DFT results

iron ruthenium silicide (FeRuSi4) [P4/mmm, tetragonal] (m/n superlattice, m = 1, n = 1) was studied in HSE06 (remark: doubtful: it includes the strain energy of another functional's geometry), where its formation energy equals -0.25 eV/atom.

Within HSE06, tantalum aluminum silicide (TaAlSi) [Pmn21, orthorhombic] (m/n superlattice, m = 2, n = 2) (remark: doubtful: it includes the strain energy of another functional's geometry) is found to have a formation energy of -0.29 eV/atom.

intermetallic V2Pd [P4/nmm, tetragonal] was studied in AM05 (remark: doubtful: it includes the strain energy of another functional's geometry), where its formation energy equals -0.19 eV/atom.

potassium indium gallium sulfide (K2InGaS4) [P1, triclinic] (m/n superlattice, m = 2, n = 2) was studied in r2SCAN, where its formation energy equals -1.12 eV/atom.

Within WC, TiRhNi4 [F-43m] is found to have a formation energy of -0.28 eV/atom.

Ga4TeSeS2 [P3m1, trigonal] (m/n superlattice, m = 1, n = 1) was studied in r²SCAN+D3(BJ), where its formation energy equals -0.63 eV/atom.

Within BLYP, Ca6SeTeS4 [C2, monoclinic] (remark: doubtful: it includes the strain energy of another functional's geometry) is found to have a formation energy of -2.13 eV/atom.

intermetallic CuAl2Ru2 [P4/m, tetragonal] (m/n superlattice, m = 1, n = 1) was studied in OFR2 (remark: doubtful: it includes the strain energy of another functional's geometry), where its formation energy equals -0.40 eV/atom.